Computed values

We ran DFT (LDA) on ordered TiSi0.5Ge1.5 in C2, no. 5 and found that its volume is 14.7 Å³ per atom.
We ran MACE-MPA-0 (machine-learned potential) on Al2GaEuAs in P3m1, no. 156 and found that its volume is 22.9 Å³ per atom.
We ran DFT-PBE on CdSn2Te3 in P-3m1 and found that its volume is 31.5 Å³ per atom.
We ran DFT-r2SCAN on SnSi2C3 in Cmc21, no. 36 and found that its volume is 11.9 Å³ per atom.